Compound, Case, Theory, Remark, Result
"SiH2 adsorbed on bare NiSi(010), in the setting Pnma, whose b is the shortest axis", "coverage 0.89 per nm², intact", rev-vdW-DF2, "the thin slab distorts; the surface is metastable, as it has a lower form; at best metastable, as a reacted form is lower in r2SCAN+rVV10; a bond of the surface opens", shortest bond from adsorbate Si to surface Ni 2.27 Å
SiH2Cl2 adsorbed on Ni-terminated δ-Ni2Si(100) (axes b < a < c) precovered with 2.9 CH2CHCH2 per nm², 1.05 nm² cell, rev-vdW-DF2, "the layer rearranges into a higher form than its reference, and a lower one may exist", shortest bond from adsorbate Si to surface Ni 2.21 Å; shortest bond from adsorbate H to surface Ni 1.56 Å; longest Cl-Si bond length within the adsorbate 2.11 Å; longest Si-H bond length within the adsorbate 1.77 Å
Si(CH₃)(OC(CH₃)(CHC(CH₃)(O)))(ads) on Ni(111), -, rev-vdW-DF2, -, shortest bond from adsorbate Si to surface Ni 2.21 Å; shortest bond from adsorbate C to surface Ni 1.99 Å; shortest bond from adsorbate O to surface Ni 2.01 Å; C-Si bond length within the adsorbate 1.88 Å; Si-O bond length within the adsorbate 1.70 Å; longest O-C bond length within the adsorbate 1.39 Å
SiH3(NiPr2) adsorbed on bare NiAl(110), "coverage 1.08 per nm², intact", rev-vdW-DF2, "partly dissociated, with a bond stretched by over 18%", shortest bond from adsorbate Si to surface Ni 2.31 Å